| crystal | space group | functional | result |
|---|---|---|---|
| KGdCuO3 | C2/m | HSE06, on the structure from r²SCAN+U | high-frequency relative permittivity 3.95 |
| S3 Se1 Zn4 | #31 | r2SCAN | high-frequency relative permittivity 5.61; frequency of the softest optical mode at the Brillouin-zone center 63 cm^-1; highest phonon frequency at Γ with the non-analytical term correction 339 cm^-1 |